DFT results

PET-OMat-S (machine-learned potential) gives ZrWZn6 (No. 123) a lowest optical-branch frequency at the BZ center (negative for an imaginary mode) of 106.4 cm-1.

PBE+U gives Ca6MnN5 (No. 193) (spins ferromagnetic) a largest on-site spin moment of 1.723 μB.

DFT-PBE gives CaRu2ZrO6 (No. 155) a heat of formation of -1.88 eV per atom.

DFT-r2SCAN predicts that Zr5C2N3 (No. 166) (-1.5% biaxial strain in the (0001) plane) has a cell parameter a of 3.233 Å, a c of 40.54 Å, a ρ of 7.088 g/cm3, a mean NN distance of 2.290 Å, a min. C–1NN distance of 2.289 Å and a longest C bond length in the first coordination shell of 2.299 Å.